Computed values

hydroxylated (-111) surface of monoclinic HfO2 with 2.3 terminal and 2.3 bridging OH groups per nm², surface Hf atom (bonded to 6 O and H; 1.6 Å below the adsorbate-free surface's top heavy atom) beside reacted SiH3Cl (split into SiH3 (on Hf and O) and Cl (on Hf)), surface coverage 0.76 nm⁻² by PBEsol ΔSCF on r2SCAN+rVV10 geometries (remark: its lab check passed, but had no case like this; its calibration, in a metal, may not carry over; other products may be lower; less sure for a transition metal in a compound) -> Hf 4f7/2 core ionization energy (relative to the vacuum level of the surface with no adsorbate, calibrated using one experimental peak) 21.13 eV